Calculated properties

compound  symmetry  case  method  remark  r²SCAN bandgap before the G₀W₀ correction [eV]
FeTiSbO6  P42nm  -  DFT (r2SCAN)  -  1.64
monoclinic barium bismuthate  C2/m  -  derived from DFT (r2SCAN)  -  0.29
monoclinic Cs2Ca3I8 (cesium calcium iodide)  C2/m  -  derived from DFT (r2SCAN)  -  4.48
orthorhombic CaLuCuS3 (calcium lutetium copper sulfide)  Cmcm  -  derived from DFT (r2SCAN)  -  1.61
rhombohedral HgCdTe2 (mercury cadmium telluride)  R3m  -  derived from DFT (r2SCAN)  -  0.20
triclinic Ba3Ga4O9 (barium gallium oxide)  P-1  -  derived from DFT (r2SCAN)  -  3.62
rutile SnO2  P42/mnm  -  derived from DFT (r2SCAN)  -  1.85
Ag2Ga2TeS3  C2  -  derived from DFT (r2SCAN)  -  1.33
orthorhombic Na2CdCl4 (sodium cadmium chloride)  Pbam  -  derived from DFT (r2SCAN)  -  4.39
monoclinic Ca4ZnO5 (calcium zinc oxide)  C2/m  -  derived from DFT (r2SCAN)  -  4.00
CuCrO2  R-3m  start: r²SCAN  DFT (r2SCAN)  -  1.94
wolframite nickel tungstate  -  start: r²SCAN  DFT (r2SCAN)  -  2.23
chalcopyrite CuBS2  -  -  derived from DFT (r2SCAN)  -  1.95
cubic TiV2O4 (titanium vanadium oxide)  Fd-3m  start: r²SCAN  DFT (r2SCAN)  -  0.86
orthorhombic RbDy2CuSe4 (rubidium dysprosium copper selenide)  Cmcm  -  derived from DFT (r2SCAN)  4f levels left out  1.11
orthorhombic rubidium trisulfide  Cmc21  -  derived from DFT (r2SCAN)  -  1.61
orthorhombic CuZn2AlSe4 (copper zinc aluminum selenide)  Pmn21  -  derived from DFT (r2SCAN)  -  1.58